1. WMoCo6 in P-6m2, +1% uniaxial strain along [0001]: EAM (force field) volume 12 Å³/atom
2. Ti7V in P-6m2: DFT-PBE volume 17 Å³/atom